DFT results

Mo(111) with adsorbed Al(CH$_3$)Cl by rev-vdW-DF2 (remark: some starts fell apart, so it may be short-lived) → nearest-neighbour Al_ads–Mo_surf distance 2.65 Å, nearest-neighbour C_ads–Mo_surf distance 2.29 Å, nearest-neighbour Cl_ads–Mo_surf distance 2.50 Å, Al–C bond length in the adsorbate 2.18 Å, longest C–H bond in the adsorbed species 1.12 Å, Al–Cl bond length in the adsorbate 2.36 Å